Calculated properties

With PBEsol on HSE06 geometries, we obtain for Li replacing Zn (LiZn) in InGaZnO4 (IGZO) in P2/m, No. 10 (Ga and Zn ordered in rows, charge +1, spin 1, about C1 symmetry, nucleus: Ga with 5 O at 1.85 to 2.10 Å, 1.98 Å from the atom with the most spin, mean of 2 alike) (remark: the isotropic part lacks core polarization) a Fermi contact term for ⁶⁹Ga of -24.4 MHz and an anisotropic part (A∥ − a_iso)/2 of the ⁶⁹Ga hyperfine interaction of -0.33 MHz.